We ran r²SCAN on a defect pair of a substitutional Cl impurity at the O site and a H interstitial in cuprite (copper(I) oxide) (charge state -2) and found that its Bader charge of Cu (one atom 1.1 Å from the defect's centre) is 0.53 e, its Bader charge of Cu (one atom 1.5 Å from the defect's centre) is 0.46 e, its Bader charge of O (one atom 2.2 Å from the defect's centre) is -1.12 e, its Bader charge of Cu (one atom 2.8 Å from the defect's centre, the lower in value of 2 sorts there) is 0.29 e, its Bader charge of Cu (one atom 2.8 Å from the defect's centre, the higher in value of 2 sorts there) is 0.58 e and its Bader charge of Cu (one atom 2.9 Å from the defect's centre, the lower in value of 2 sorts there) is 0.29 e.
When a surface Cu atom (bonded to 7 Cu, and to N of the adsorbate; 0.1 Å above the adsorbate-free surface's top heavy atom; one of 3 alike) beside the adsorbed product of the step N2H4 → NHNH2* + H* (N2H4 dissociates at a bond to H) on bare Cu(110) (coverage 0.93 per nm²) is calculated with r2SCAN on r2SCAN+rVV10 geometries (remark: the product may have lower forms), the Bader charge of Cu (ground state) is 0.16 e, the Bader charge of Cu (with the core hole, counting its charge) is 0.63 e and the range of the initial-state Cu 2p3/2 shifts over the like atoms (highest less lowest) is 0.18 eV.